| crystal | case | functional | remark | oxygen-17 quadrupolar coupling C_Q [MHz] |
|---|---|---|---|---|
| amorphous InGaZnO4 | O atom (bonded to 2 In and 1 Ga; 2.98 Å from the defect) at an O vacancy with one H 2.6 Å away (charge -1; as H on metal; the missing O was bonded to 1 In, 1 Ga and 1 Zn; the metals nearest to the vacant site are In at 1.5 Å, Ga at 1.6 Å, Ga at 2.6 Å, Ga at 3.5 Å and Ga at 3.6 Å) | HSE06 on r²SCAN geometries | such values missed their lab check; a learned potential made the glass; the structure isn't a minimum in HSE06; metals trap two of the electrons, and in HSE06 such forms are almost never as stable as charge +1 | 5.93 |
| a-GaZnO (Ga:Zn = 5:1) | O atom (bonded to 2 Ga and 1 Zn; 3.08 Å from the defect) at an O vacancy holding one H (charge +1; as H on metal; the missing O was bonded to 3 Ga; nearest metals Ga at 1.7 Å, Ga at 2.3 Å, Ga at 2.5 Å, Ga at 2.9 Å and Ga at 3.3 Å) | LAK on r²SCAN geometries | such values missed their lab check; a learned potential made the glass | 5.82 |